Calculated properties

amorphous Ga-Zn oxide (Ga:Zn = 5:1), Ga atom (neighbours O at 1.80, 1.83, 1.88 and 1.89 Å; nearest metal Ga at 3.07 Å; 4.41 Å from the defect) at an O vacancy with one H 2.3 Å away (charge 0; as H on metal; the missing O was bonded to 3 Ga; the metals nearest to the vacant site are Ga at 1.6 Å, Ga at 1.7 Å, Ga at 1.9 Å, Zn at 3.2 Å and Ga at 3.3 Å)
functional: HSE06 on r2SCAN geometries
remark: not checked against measurements; a learned potential made the glass; this method's Ga and In couplings were 30 to 70% too small in two measured radicals; the isotropic part lacks core polarization; this form is never the stable one in HSE06
isotropic ⁶⁹Ga hyperfine coupling: 185 MHz
principal ⁶⁹Ga hyperfine value (smallest in size): 177 MHz
principal ⁶⁹Ga hyperfine value (middle in size): 177 MHz
principal ⁶⁹Ga hyperfine value (largest in size): 201 MHz

Rh interstitial in a-SrTiO3, in charge state +3, E_F = (E_VBM + E_CBM)/2, averaged over the most favourable site per cell
functional: r2SCAN+rVV10 on r2SCAN geometries
remark: not checked against measurements; a learned potential made the glass
solution energy (against bulk Rh): 2.07 eV
solution energy (against a free Rh atom): -3.71 eV

zircon (ZrSiO4), vacancy on the silicon sublattice, μ_tot(q = -2) = 0 μB, μ_tot(q = -3) = 1 μB, q = -2 in a metastable atomic configuration
functional: HSE06
remark: one charge is never the lowest (negative U)
mass-weighted displacement ΔQ between the charge states (-2/-3): 6.44 amu^½ Å
largest displacement of an atom between the charge states (-2/-3): 1.20 Å

Ge segregated at the Σ5 (310)[001] symmetric tilt grain boundary in fcc Ir, Γ = 1/0.94 atoms/nm²
functional: RPBE
remark: only its sign in r2SCAN was checked against measurements
Rice-Wang change in the work of separation per solute atom (negative if embrittling) (solute at its most stable site on either fracture surface): -1.69 eV

H-containing amorphous SiBCN (8 at.% H, simulated as Si28B24N54C8H10), reaction Si-C + CH3OH → Si-OCH3 + H-C of one molecule with one Si-C bond, cleavage of one 1.82 Å bond selected for a low-lying TS, attacked Si coordinated to 3 N and 1 C, departing C to 1 B and 2 Si at 106° and 133° relative to the cleaved bond
functional: r2SCAN+rVV10
remark: this method missed its lab check on reaction energies; the glass is a bond-switching model; other bonds change too; this glass's gap and easiest reactions may be those of defects; the attacked bond doesn't fully break; counted from a lower form of the glass
reaction energy (from the free gas and the empty glass, negative if favourable): -0.97 eV

amorphous InGaZnO4 (cooled at 270 K/ps), In atom (neighbours O at 2.04, 2.07, 2.10, 2.19 and 2.45 Å; nearest metal Zn at 2.87 Å; 6.17 Å from the defect) at an O vacancy holding one H (charge 0; as H on metal; the missing O was bonded to 2 In and 1 Zn; nearest metals In at 2.0 Å, Zn at 2.1 Å, In at 2.6 Å, Ga at 3.2 Å and Ga at 3.3 Å)
functional: r2SCAN
remark: a learned potential made the glass; it may ionize in a larger cell; this form is never the stable one in HSE06
net s spin on the atom (in its PAW sphere): 0.007 electrons
net p spin on the atom (in its PAW sphere): 0.002 electrons
net d spin on the atom (in its PAW sphere): 0.000 electrons

Mg1 Se8 Zn7 in #216, phosphorus-on-selenium substitution, ordered alloy, 16e site, first shell of 3 Zn and 1 Mg atoms, mean neighbour distance 2.47 Å
functional: DD-RSH-CAM
remark: a charge may not be stable; a lower state may be missing; a further charge may be stable; this method missed its lab check
highest stable charge: 1 e

P in-diffusion at Si-terminated tetragonal WSi2(112), 1.2 P nm⁻², initial state: lowest-energy site ≤ 2.15 Å deep, final state: lowest-energy site 2.15–4.3 Å deep
functional: RPBE on rescaled rev-vdW-DF2 geometries
remark: not checked against measurements; a host atom moved far off its site; metastable, as a structure with a displaced host atom lies over 1 eV lower; the saddle leads to a state with a displaced host atom; not the effective barrier, as the route passes a lower minimum that would trap the atom
energy of the saddle point relative to the starting site (without zero-point energy): 1.93 eV

free-standing ZrO2 slab (parent phase: polar orthorhombic Pca21, orientation: (001), cation layers: 6), polarization along c, 1 NH2⁻ adsorbed on the positive surface and 1 H⁺ on the negative surface per 27 Å² cell
functional: one-shot HSE06 on r2SCAN+rVV10 orbitals and geometries
remark: not checked against measurements; rough, as the bare film leaves this phase
energy change from the bare film (per pair of charges put on the faces, taking up NH3, negative if favorable): 0.186 eV

RhHCl2 + BH3 → RhH2Cl + BH2Cl (gas-phase ligand exchange)
functional: ωB97M-V//ωB97X-D3(BJ)
remark: not checked against measurements
reaction enthalpy at 298 K: -76.4 kJ/mol
Gibbs energy of reaction at 100 °C and 1 bar: -76.7 kJ/mol
Gibbs energy of reaction at 200 °C and 1 bar: -77.1 kJ/mol
Gibbs energy of reaction at 300 °C and 1 bar: -77.5 kJ/mol
Gibbs energy of reaction at 400 °C and 1 bar: -78.0 kJ/mol

HCHO adsorbed on Mo(110) precovered with 2.3 (Cp) per nm², 1.75 nm² cell
functional: RPBE//rev-vdW-DF2
remark: the same calculation in rev-vdW-DF2 missed its lab check on clean surfaces; the clean surface's cell may differ in width
change in adsorption energy from the clean surface (positive if weaker): 0.24 eV

clean (110) face of InAs, reaction Be (adatom) + In (top layer) → Be (top layer) + In (adatom) (incorporation of an adatom), 1.57 nm² surface cell
functional: ωB97M-V//r2SCAN+rVV10
remark: not checked against measurements
incorporation energy (negative if favourable): -1.52 eV

Mn-doped Σ7 (321)[-111] symmetric tilt grain boundary of fcc Cu, GB solute coverage = 1.05 atoms nm⁻²
functional: RPBE
remark: the same calculation in r2SCAN missed its lab check
segregation energy from its most stable site in bulk Cu (negative if bound) (most stable site): -0.24 eV

As1 In4 P3 in #215, interstitial iron, chemically ordered alloy
functional: r2SCAN+rVV10
Bader charge of the Fe atom (defect charge +2): 0.79 e
Bader charge of the Fe atom (defect charge +1): 0.57 e

the reactant complex of the gas-phase ligand exchange MoOCl3 + Al(C2H5)3 → MoO(C2H5)Cl2 + Al(C2H5)2Cl, doublet
functional: PW6B95-D3(BJ)//ωB97X-D3(BJ)
remark: not checked against measurements
enthalpy at 298 K relative to the separated reactants: -54.5 kJ/mol

(101) face of low cristobalite (SiO2) bearing 4.9 F atoms per nm², etch step (*O)2SiF2 + CF3(g) → (*O)SiF2• + *OCF3 (CF3• breaking the Si-O back bond, from the O side; once the site has reacted with 1 HF), 1.63 nm² surface cell
functional: r2SCAN+rVV10
remark: not checked against measurements
adsorption energy before reaction (negative if bound): -0.24 eV
reaction energy (from the separated reactants to the product, at the best site found): 1.30 eV

cubic diamond (C), complex of tin at a substitutional site and aluminum at a substitutional site, charge 0, spin 1/2, about Cs symmetry, nucleus: C with 4 C at 1.50 to 1.55 Å, 4.33 Å from the atom with the most spin, mean of 2 alike
functional: r2SCAN on HSE06 geometries
remark: in a test radical the isotropic part was over 25% off the all-electron value
isotropic ¹³C hyperfine coupling a: 18.4 MHz
axial ¹³C hyperfine coupling b (A∥ = a + 2b): 1.69 MHz

MFM capacitor of tetragonal (P4mm) PbZr0.5Ti0.5O3 (001) with its Co-terminated CoAl(001) top and bottom electrodes shorted, 16 cation planes thick, ending in (Zr,Ti)O2 below and PbO above, ordered alloy, CsCl-type CoAl strained to fit the film, abrupt single-domain model, polarized away from the top interface, at the interface that the polarization points toward
functional: r2SCAN+rVV10
remark: not checked against measurements
areal density of contacts from the film's Ti to the electrode's Al: 3.1 per nm²
shortest length of contacts from the film's Ti to the electrode's Al: 3.02 Å
mean length of contacts from the film's Ti to the electrode's Al: 3.02 Å

reaction of gaseous TiBr4 with 6 SiH2I2(g) to give solid TiSi2, 4 SiBrI3(g) and 6 H2(g)
functional: ωB97M(2) with measured sublimation enthalpies and rev-vdW-DF2's formation energy of the solid
remark: the same calculation in ωB97M-V missed its lab check
reaction enthalpy at 298 K: -0.56 eV

Al occupying Co sites at the coincidence-lattice interface of B20-structured CoSi(001) against Ti-terminated TiN(111), solute on an Co site, 1.0 Å from the interface, 1.15 nm²/solute, 6:15 matched surface cells, rotated 0°, TiN strained by 1.5%/-2.4%
functional: r2SCAN
remark: not checked against measurements; an idealized interface, with no sites tried inside the TiN; r2SCAN probably overstates its magnetism; the host has moments that may be an artifact; the interface was relaxed in a higher electronic state
segregation energy from a substitutional site in bulk CoSi (negative if bound): -0.47 eV

HfZrO4 in Pc, La on Hf's site, net spin 1 μB at charge 0 and 0 μB at charge -1
functional: HISS
remark: the same atoms are lower as another defect; such values missed their lab check
vertical emission energy if radiative (electron capture at charge 0): 3.84 eV

reaction W(C6H6)* + O* → W(cyclo[CCHCHCHCHCH])* + OH* on W(110)
functional: optB88-vdW//rev-vdW-DF2
remark: the same calculation in rev-vdW-DF2 missed its lab check; an adsorbate's ring lies on the surface, and has nearly left its metal; the barrier may be far too high, as the path may not begin at the reactant's lowest pose
activation barrier from the separately adsorbed reactants: 1.89 eV

As1 Ga1, interstitial ruthenium, total magnetic moment 0 μB for q = +2 and 1 μB for q = +1
functional: DD-r2SCAN + one-dimensional multiphonon theory with HSE06 coupling
remark: the carrier changes its orbital on the way; other routes probably dominate; such values missed their lab check badly, and real capture can be far faster
direct multiphonon capture cross-section at 300 K (hole capture at charge +1): 7.7e-19 cm²

4H-SiC in #186, complex of a magnesium-on-silicon substitution and a boron-on-silicon substitution, 4H polytype, charge +1, spin 1, on the quasi-cubic site of Si and the quasi-cubic site of Si, about C1 symmetry, nucleus: Mg with 4 C at 2.15 to 2.29 Å, part of the defect, 2.15 Å from the atom with the most spin
functional: HSE06
remark: the isotropic part lacks core polarization
isotropic ²⁵Mg hyperfine coupling a: 15.6 MHz
axial ²⁵Mg hyperfine coupling b (A∥ = a + 2b): 1.36 MHz

H2O adsorbed on Al/Rh-terminated RhAl(110) precovered with 3.0 AlCl per nm², 1.01 nm² cell
functional: rev-vdW-DF2
remark: the search may have missed a lower arrangement of the layer
shortest bond from adsorbate O to surface Al: 1.98 Å
longest O-H bond length within the adsorbate: 0.99 Å

AlN(0001) slab with three F adatoms per four first-layer Al atoms, Mo atom (bonded to 2 O and 2 Cl, and to F of the surface) of intact adsorbed MoO2Cl2, surface coverage 1.00 nm⁻²
functional: r2SCAN ΔSCF on r2SCAN+rVV10 geometries
remark: not checked against measurements; the slab has an unscreened polarization field; a bond of the surface opens; less sure, as electrons probably drifted into a level that the hole pulls down; less sure for a transition metal in a compound
core-level Mo 3d5/2 binding-energy shift (relative to Mo bonded to 2 O and 2 Cl in gaseous MoO2Cl2): 0.25 eV
final-state (screening) part of the Mo 3d5/2 shift (relative to Mo bonded to 2 O and 2 Cl in gaseous MoO2Cl2): -1.97 eV

aqueous cleavage of the Si-O bond of Si(CH2CH2CF3)(CH3)2-OSiH3 (a cluster model of a silylated oxide or low-k film) by HF with H3O⁺, 3 extra explicit H2O, [preassociated etchant] = 1 M, direct route, no adduct
functional: ωB97M-V/SMD//B3LYP-D4
remark: this method missed its lab check
electronic energy of the reactant complex relative to the separated reactants: -38.0 kJ/mol
electronic energy of the transition state relative to the separated reactants (Si-F forms, Si-O breaks and 3 H transfers): 19.1 kJ/mol
electronic energy of the product complex relative to the separated reactants: -50.5 kJ/mol

AlI3 on the CH3-modified Al3Ta(110) slab (aluminum termination, initial CH3 surface density 8.6 per nm²), surface cell area 1.4 nm²
functional: RPBE//rev-vdW-DF2
remark: the layer has a lower arrangement that the search missed; a rough estimate, and no saddle; the path's top lies elsewhere
energy to press the molecule through the layer, relative to the gas: 4.12 eV

a-In–Ga–Zn–O with cation ratio In:Ga:Zn = 5:1:6, random atom, in the absence of defects
functional: LAK ΔSCF on r2SCAN geometries
remark: not checked against measurements; a learned potential made the glass
core-level O 1s binding-energy shift (relative to its element's mean in the defect-free film, mean over 56 sites): -0.03 eV
core-level O 1s binding-energy shift (relative to its element's mean in the defect-free film, lowest of 56 sites): -0.74 eV
core-level O 1s binding-energy shift (relative to its element's mean in the defect-free film, highest of 56 sites): 0.94 eV
scatter (1σ) of the core-level O 1s binding-energy shift (over 56 sites): 0.31 eV
core-level O 1s binding-energy shift (relative to its element's mean in the defect-free film, mean over the 3 sites where it's bonded to 2 In and 1 Zn): -0.38 eV
core-level O 1s binding-energy shift (relative to its element's mean in the defect-free film, mean over the 11 sites where it's bonded to 2 In and 2 Zn): -0.04 eV

rearranged form of bare monoclinic HfO2(001), then modified (added HCl: 11.4 per nm²), recoil ejection of H2O from the surface, H2O launched as a whole along the outward normal, its O having 1 bond to surface Hf and lying 2.31 Å below the outermost atom, 1.06 nm² surface cell, T = 0 K
functional: r2SCAN molecular dynamics
remark: not checked against measurements; may be off, as the trajectory didn't conserve energy well; the threshold for a recoil of one of its atoms alone could be quite different
threshold recoil energy: 1.75 eV
ratio of the threshold recoil energy to the frozen-atom removal energy: 0.97

Hf1 S2 in #164, 1T, (0001)[2-1-10] shear, other stresses relaxed
functional: optB88-vdW
remark: the indices depend on the axes' setting, which may be turned 180° about c from the usual one
true shear stress (at 9.6% shear strain): 0.50 GPa
true shear stress (at 10.5% shear strain): 0.48 GPa
true shear stress (at 14% shear strain): 0.35 GPa

O2 Ru1 in #136, phosphorus hopping between interstitial positions, parallel to the (001) plane, where diffusion is fastest, p(P2) = 1 bar, dilute limit, compound formation neglected
functional: r2SCAN+rVV10 + harmonic transition-state theory on rescaled r2SCAN geometries and vibrations
remark: not checked against measurements; run without spin, though r2SCAN would give the crystal moments; one saddle of the network is mostly a move of host atoms, with an assumed prefactor; a lower path may have been missed; beyond the dilute limit, so only a formal value
log10 of the permeability in atoms/(m s) (100 °C): 8.5
log10 of the permeability in atoms/(m s) (400 °C): 12.2
log10 of the permeability in atoms/(m s) (800 °C): 14.0